Computed values

amorphous InGaZnO4 cooled from the melt at 270 K/ps, O atom (neighbours Zn at 2.00 Å (which has 4 O), Ga at 2.01 Å (5 O), In at 2.06 Å (6 O), In at 2.26 Å (5 O)), defect-free, quenched sample 3, rearranged to a lower form, 1 eV broadening, energy scale calibrated to ZnO's measured peak / r2SCAN with a full core hole (remark: such values missed their lab check; a learned potential made the glass) / onset of the O K-edge absorption (where the cross-section reaches 0.25 Mb): 531.80 eV / centroid of the O K-edge absorption (over 528 to 548 eV): 538.82 eV / peak energy of the O K-edge absorption (1st of 3 peaks): 533.3 eV / peak energy of the O K-edge absorption (2nd of 3 peaks): 540.7 eV / peak energy of the O K-edge absorption (3rd of 3 peaks): 545.5 eV